RuCpEt(CO)2 adsorbed on amorphous Al2O3 with 7.2 OH per nm², 0.90 intact molecules per nm² by r²SCAN+rVV10 (remark: one small patch, and a learned potential made the glass; the surface is metastable, as it has a lower form) => shortest bond from adsorbate O to surface Al 2.20 Å, largest change in Ru-C bond length on adsorption -0.021 Å, largest change in C-C bond length on adsorption 0.018 Å, largest change in C-O bond length on adsorption 0.016 Å
OH adsorbed on the clean RuAl(110) surface, 1.00 intact molecules per nm² by vdW-DF2 => shortest bond from adsorbate O to surface Al 1.84 Å
CH3C(O)CC(CH3)O adsorbed on Al/Ni-terminated NiAl(110) by rev-vdW-DF2 => shortest bond from adsorbate O to surface Al 1.84 Å, shortest bond from adsorbate C to surface Ni 1.98 Å, longest C-C bond length within the adsorbate 1.51 Å, C-O bond length within the adsorbate 1.30 Å
methanol adsorbed on clean Al(111), 0.91 intact molecules per nm² by rev-vdW-DF2 => shortest bond from adsorbate O to surface Al 2.08 Å
atomic O adsorbed on Al-terminated θ-CuAl2(001) precovered with 10.9 O per nm², 1.46 nm² cell by rev-vdW-DF2 (remark: the surface itself rearranges; the layer rearranges into a higher form than its reference, and a lower one may exist; the layer has a lower arrangement that the search missed; may include a further rebuilding of the surface) => shortest bond from adsorbate O to surface Al 1.81 Å
acac adsorbed on Al/Rh-terminated RhAl(110), acac: acetylacetonate by rev-vdW-DF2 => shortest bond from adsorbate O to surface Al 1.87 Å, shortest bond from adsorbate C to surface Rh 2.20 Å, shortest bond from adsorbate O to surface Rh 2.26 Å, longest C-C bond length within the adsorbate 1.51 Å, longest C-O bond length within the adsorbate 1.36 Å